Q: What does ωB97X-D3(BJ) give for the gas-phase reaction Al(CH$_3$)(OH)$_2$ + H$_2$O → Al(OH)$_3$ + CH$_4$?
A: The Al-C distance (reacting bond in the first reactant) is 1.94 Å, the Al-C Mayer bond order (reacting bond in the first reactant) is 1.10, the Hirshfeld charge on the Al in the first reactant is 0.66 e, the H-O distance (reacting bond in the second reactant) is 0.96 Å and the H-O Mayer bond order (reacting bond in the second reactant) is 1.00.

Task: estimate the ωB97X-V result for a reaction intermediate of Co(CH$_2$CHCH$_2$)(CO)$_3$ + AlI$_3$ → CoI(CO)$_3$ + Al(CH$_2$CHCH$_2$)I$_2$ (ligand exchange, gas phase) (singlet, with both the old and the new bonds).
Answer: Al-C distance (bond that the reaction forms) 1.98 Å and Al-C Mayer bond order (bond that the reaction forms) 1.00